amorphous multicomponent oxide with In, Ga and Zn cations in a mole ratio of 1:4:1, O atom (bonded to 3 Ga; 2.52 Å from the defect) at an O vacancy holding one H (charge -1; as H on metal; the missing O was bonded to 1 In, 1 Ga and 1 Zn; nearest metals Zn at 2.2 Å, Ga at 2.2 Å, In at 2.5 Å, Ga at 2.8 Å and Zn at 3.1 Å) | r²SCAN (remark: not checked against measurements; a learned potential made the glass; it may ionize in a larger cell; metals trap two of the electrons, and in HSE06 such forms are almost never as stable as charge +1; without the cell's charged background, about 0.2 eV higher per unit of positive charge; with the core hole its sign may differ) | initial-state O 1s core-level shift (CLS) from the mean O binding energy in the defect-free film 0.08 eV | initial-state oxygen 1s core-electron binding energy minus that of the same atom without the defect 0.11 eV
3C-SiC (space group F-43m), Cu on Si's site, 3C polytype, charge -1, spin 1, about C3v symmetry, nucleus: Si with 4 C at 1.82 to 1.90 Å, 3.03 Å from the atom with the most spin, mean of 3 alike | PBEsol on HSE06 geometries (remark: the isotropic part lacks core polarization) | Fermi-contact hyperfine coupling a for silicon-29 -4.44 MHz | anisotropic ²⁹Si hyperfine constant b (A∥ = a + 2b) -0.73 MHz
solid Mg(C6H8B)2 (C6H8B has SMILES CB1C=C[CH-]C=C1), molecular crystal, space group P21/c, 2 formula units per primitive cell | rev-vdW-DF2 | average Mg–B bond length 2.427 angstrom | average Mg–C bond length 2.409 angstrom | shortest intermolecular carbon–hydrogen contact distance 2.59 angstrom | smallest intermolecular H–H separation 2.37 angstrom | smallest intermolecular C–C separation 3.60 angstrom
WF$_{6}$ on a graphite(0001) slab, coverage 0.77 per nm², intact | r2SCAN+rVV10 | surface deformation energy 0.01 eV | energy cost of distorting the adsorbate from its free geometry to its adsorbed geometry 0.01 eV | interaction energy of the deformed adsorbate and surface -0.41 eV | nonlocal dispersion contribution to the adsorption energy -0.25 eV
amorphous ternary oxide containing indium and gallium in a mole ratio of 2 to 1, In atom (bonded to 6 O at 2.11 to 2.46 Å), defect-free, quenched sample 4 | r2SCAN with semicore states (remark: such values missed their lab check, which had only other elements; a learned potential made the glass) | ¹¹⁵In C_Q 272 MHz
Ca-Ge co-doped wurtzite AlN with 25% Ca and 25% Ge on the cation sites, stress-free, one quasi-random Al24Ca12Ge12N48 cell | HSE06 on r2SCAN+rVV10 geometries (remark: this method missed its lab check) | calculated band gap (counting any defect levels) 2.42 eV
amorphous multicomponent oxide with In, Ga and Zn cations in a mole ratio of 1:2:1, O atom (bonded to 3 Ga and 1 Zn; to 2 Ga and 1 Zn without the defect; 2.38 Å from the defect) at interstitial H (charge -1; as H on metal; nearest metals Ga at 1.6 Å, Zn at 2.1 Å, In at 2.8 Å, Zn at 3.0 Å and Zn at 3.2 Å) | r²SCAN (remark: such values missed their lab check; a learned potential made the glass; usually not the lowest form at this charge) | ¹⁷O QCC (C_Q) 2.25 MHz | asymmetry parameter of the nuclear quadrupole interaction 0.86
cubic Ir (space group Fm-3m), Mn_Ir + C_i defect complex, 108-site supercell, 4.32 Å apart, sharing 1 host neighbour, C beside 6 Ir | r²SCAN (remark: the functionals find different magnetic states) | Mn magnetic moment 3.54 Bohr magnetons | C magnetic moment 0.00 Bohr magnetons
the reaction SiCl* → Cl* + Si* on Co/Si-terminated CoSi2(110) | r2SCAN+rVV10//rev-vdW-DF2 (remark: the same calculation in rev-vdW-DF2 missed its lab check) | energy barrier for the surface reaction from the adsorbed initial state 1.23 eV
bare amorphous InGaZnO4, band of the rock of CH3 bonded to Ga (mixed with the rock of CH3 bonded to Al; 2 modes per cell) at the reacting site before the step AlMe2* → AlMe* + Me* (earlier: AlMe3 monomer dissociates at its bond to Me), 1.2 nm² cell | r2SCAN+rVV10 (remark: not checked against measurements; one small patch, and a learned potential made the glass) | IR intensity per cell with the field normal to the surface 8.1 km/mol
interfacial N dangling bond backed by three Al, with F added, in Al$_{2}$O$_{3}$/Al$_{0.25}$Ga$_{0.75}$N(0001), 1.3 Å into the Al0.25Ga0.75N from interface 2, the N face, (000-1), of Al0.25Ga0.75N against Al2O3 | HSE06 (remark: one site in one model; the site was built around H, so may be tight; a lower structure may be missing; not checked against measurements) | F dissociation energy to an interstitial site 5.1 Å into Al$_{0.25}$Ga$_{0.75}$N, E$_{F}$ at E$_{V}$ of Al$_{0.25}$Ga$_{0.75}$N (positive if bound) 2.89 eV
wz-Zn$_{0.67}$Mg$_{0.33}$O with a cation-site Sr concentration of 16.7%, stress-free, one quasi-random Zn24Mg16Sr8O48 cell, lowest unconstrained path found for polarization reversal in 48 formula units | PBEsol (remark: not checked against measurements) | ferroelectric switching energy barrier 28.9 meV per formula unit
zinc blende GaAs (space group F-43m), $\mathrm{Ga_{As}}$-$\mathrm{V_{As}}$, charge +2, spin 1/2, about Cs symmetry, nucleus: Ga with 4 As at 2.45 to 2.47 Å, 6.15 Å from the atom with the most spin, mean of 2 alike | HSE06 (remark: probably depends on the cell's size) | Voronoi spin population of the atom 0.019 electrons | s-orbital spin population in the atom's PAW sphere 0.002 electrons | p contribution to the site's PAW-sphere spin magnetisation 0.013 electrons | integrated d spin density inside the atomic PAW sphere 0.004 electrons
initially bare anatase TiO2(001), after replacing 3.1 O per nm² by S, 1.28 nm² cell | r2SCAN+rVV10 (remark: the starting surface has a lower form) | vacuum potential energy step change from the unmodified surface, relative to the deep-slab potential 1.11 eV
one Cs atom on a free-standing octahedral (1T) ZrS$_{2}$ monolayer missing one S atom from its upper face, at the transition state for passing through | r2SCAN+rVV10 (remark: the spin state depends on the k-mesh) | Hirshfeld magnetic moment of Cs 0.00 Bohr magnetons | total spin magnetic moment 1 Bohr magnetons
H/Si$_{0.5}$Ge$_{0.5}$(100)-(2×1) with two H per dimer, one on each atom, C atom (in C6H18N3Sn; bonded to 3 H and N; one of 6 alike) of the adsorbed product of the step Si-H* + Sn(NMe2)4 → Si-Sn(NMe2)3* + HNMe2, coverage 0.82 per nm² | r2SCAN ΔSCF on r2SCAN+rVV10 geometries (remark: its lab check passed, but had no case like this; one random arrangement of the alloy; the product may have lower forms) | C 1s binding energy (referenced to the vacuum level of the adsorbate-free surface, calibrated to one measured line) 289.83 eV